DFT results

A neutral O vacancy defect (Vac_O) (site 2 of 5) in Zn4CdO5 (Cm, #8) (30-atom simulation cell, with respect to the elemental phases) was studied in DFT-LDA (remark: doubtful: it includes the strain energy of another functional's geometry), where its formation energy equals 4.50 eV. Within PET-OMat-S (machine-learned potential), Be2YNbSi2 (P-3m1) is found to have a volume of 15.0 Å³ per atom. Neutral Si on the Ge site (Si_Ge) (next to 3 Ge and 1 Si) in Ge2Si (P3m1, #156) (+4.5% equibiaxial strain in (0001) ∥ cubic {111}, supercell size: 24 atoms, μ at the Ge-rich limit) was studied in GGA-PBEsol, where its formation energy equals -0.12 eV. Within HSE, a sheet of ScSbSe2Te (remark: doubtful) is found to have an electron affinity of 3.90 eV. Within r²SCAN, a C-for-P substitution (C_P) (next to 4 Ga) in AlGa5P6 (C222, #21) (1 of 12 replaced) is found to have a substitution energy of 3.01 eV. Within GGA-PBE, neutral Ga on the Al site (Ga_Al) in AlGa3N4 (P3m1, #156) (32-atom simulation cell, with respect to the elemental phases) is found to have a formation energy of 1.84 eV. A sheet of W4Se7S (R3m) (1 layer) was studied in PBE+D3(BJ) (remark: doubtful), where its ionization potential equals 5.04 eV. A Pt-for-Cr substitution (Pt_Cr) in spinel cadmium chromium sulfide (Fd-3m, #227) (x_Pt = 12.5%) was studied in r²SCAN (remark: doubtful: the moment doesn't fit the electron count, so bands are partly filled on this k-mesh), where its theoretical widest gap near the Fermi level equals 0.924 eV and its theoretical gap between filled and empty levels equals 0.000 eV. Measurements on undoped CdCr2S4 (spinel, Fd-3m) find an optical gap of 1.6 eV (300 K, approximate). Ge3Si3N8 (C2, #5) was studied in GGA-PBEsol, where its lattice constant a equals 9.365 Å, its lattice constant b equals 6.638 Å and its lattice constant c equals 6.577 Å. Within GGA-PBEsol, the (1 0 0) face of nickel monosilicide (NiSi) (Pmmn, #59) (5.9 Å thick layer) is found to have a work function of 4.97 eV. In the lab, NiSi (Pnma) shows a work function of 4.7 eV. a EuGe2-type calcium disilicide(11-20) slab (3.9 Å thick layer) was studied in DFT-LDA, where its density of states within about 0.2 eV of the Fermi level equals 0.428 states/eV per atom. Within WC, NbTaNa2O6 (R3, #146) (remark: doubtful) is found to have a hole mass (harmonic mean over directions) of 4.275 m_e. The (11-20) surface of GaAlN2 (P3m1) (6.3 Å film) was studied in HSE06@PBE, where its ionization potential equals 6.75 eV. A (110) film of FeNi (thickness ≈ 9 Å, indexed as {100} in the underlying cubic cell, Cu substituted for the outermost Fe) was studied in GGA-PBE, where its mean distance to the nearest neighbour equals 2.479 Å, its height between the outermost atoms equals 7.212 Å and its distance from a replaced site to the nearest atom of the rest of the film equals 2.525 Å. MoSeTe (P-3m1) was studied in rev-vdW-DF2, where its formation energy equals -0.44 eV per atom. A neutral N vacancy defect (Vac_N) (site 2 of 6) in SnAl6ZnN8 (Pm, #6) (32 atoms/cell) was studied in GGA-PBE, where its mean outward shift of the defect site's first shell of neighbours equals 0.052 Å and its largest shift of a host atom equals 0.131 Å. Neutral O in an interstitial position (O_i) in MoWS2Se2 (P3m1, #156) (36 atoms/cell) was studied in GGA-PBEsol, where its theoretical gap between filled and empty levels equals 0.094 eV. Within GGA-PBE, a (110) film of V4Ta (~8 Å thick ({321} of the parent cubic lattice)) is found to have a lattice constant a of 2.699 Å, a lattice constant b of 6.684 Å and a height between the outermost atoms of 6.836 Å. WMoSi4 (C2/m) was studied in MACE-MPA-0 (machine-learned potential), where its formation energy equals -0.43 eV per atom. Within PET-OMAD-S (machine-learned potential), In2NP (P3m1, #156) is found to have a volume of 20.2 Å³ per atom. Sn3SiGe4 (P-43m, #215) was studied in GFN1-xTB (tight binding), where its energy of mixing from SiGe and SnGe in the F-43m structure equals -22.79 meV/atom. Within r²SCAN, TiVRuC (P-3m1) is found to have a density of states within about 0.4 eV of the Fermi level of 0.664 states/eV per atom. Within PET-MAD-S 1.6 (machine-learned potential), a neutral W vacancy defect (Vac_W) (site 2 of 3) in MoW3Te8 (Pmm2, #25) (24-atom simulation cell, with respect to the elemental phases) (remark: doubtful: it includes the strain energy of another functional's geometry) is found to have a formation energy of 2.16 eV. The (100) surface of HfVO4 (Cmmm) (6.5 Å film) was studied in GGA-PBEsol, where its surface energy equals 0.55 J/m². V substituting for Cr in Cr3Ge (Pm-3n) (8.33% V) was studied in r2SCAN+rVV10, where its density of states within about 0.4 eV of the Fermi level equals 0.683 states/eV per atom. Within GGA-PBE, CdYRbAs2 (Cmc2_1, #36) (remark: doubtful: it includes the strain energy of another functional's geometry) is found to have a formation energy of -0.69 eV per atom. A neutral O vacancy defect (Vac_O) in a sheet of tungsten difluoride dioxide (WO2F2) (20 atoms/cell) was studied in GGA-PBEsol (remark: doubtful: the moment doesn't fit the electron count, so bands are partly filled on this k-mesh), where its theoretical widest gap near the Fermi level equals 1.783 eV and its theoretical gap between filled and empty levels equals 0.000 eV. An In-for-Hg substitution (In_Hg) (site 2 of 2) in ZnHgTe2 (R3m, #160) (x_In = 25%) was studied in GGA-PBEsol, where its theoretical gap between filled and empty levels equals 0.000 eV. Al3InAs4 (I4/mmm, #139) was studied in GGA-PBEsol, where its volume equals 19.4 Å³ per atom. hexagonal close-packed strontium was studied in r²SCAN, where its lattice constant a equals 4.287 Å, its lattice constant c equals 7.168 Å, its density equals 2.551 g/cm³, its mean distance to the nearest neighbour equals 4.287 Å and its shortest distance between two atoms equals 4.287 Å. When it is measured, a = 4.32, c = 7.06 Å (hcp, higher-temperature allotrope) and the density is 2.55 g/cm³ (hcp, 521 K, X-ray). rutile magnesium fluoride (P4_2/mnm, #136) was studied in GLLB-SC, where its theoretical band gap equals 12.80 eV. Experimentally, MgF2 (P42/mnm) has an optical gap of 11.8 eV (single crystal, approximate one-photon absorption edge). A neutral Ag vacancy in AgCuAs2S2 (Pmn21) (24-atom cell) was studied in GGA-PBE, where its mean outward shift of the defect site's first shell of neighbours equals -0.173 Å and its largest shift of a host atom equals 0.230 Å.